Computed values

[r2SCAN+SOC] YRh2GaSi [P4/nmm], (100) surface, 4.1 Å film (remark: doubtful: it includes the strain energy of another functional's geometry): surface energy σ = 1.58 J m⁻²
[DFT-r2SCAN] InAsF6(11-20) [R-3], 7.6 Å thick: surface energy σ = 0.09 J m⁻²
[DFT-PBEsol] Mg4Co(001) [C2/c], 3.9 Å thick: surface energy σ = 0.94 J m⁻²
[DFT-HSE06] CrZrTaC3 [Imm2], (010) surface, 4.5 Å film (remark: doubtful: it includes the strain energy of another functional's geometry): surface energy σ = 1.63 J m⁻²
[DFT-HSE06] RbCaCO3F(11-20) [P-6m2], 12.8 Å thick: surface energy σ = 0.41 J m⁻²
[DFT-HSE06] Sc2RhPd(110) [P4/mmm], 4.5 Å thick (remark: doubtful: it includes the strain energy of another functional's geometry): surface energy σ = 1.38 J m⁻²
[DFT-HSE06] Ag2InSe2S(010) [Cc], 18.7 Å thick (remark: doubtful: it includes the strain energy of another functional's geometry): surface energy σ = 0.35 J m⁻²
[DFT (LDA)] Ba3LaO4 [Pmn21], (010) surface, 7.6 Å film (remark: doubtful: it includes the strain energy of another functional's geometry): surface energy σ = 0.39 J m⁻²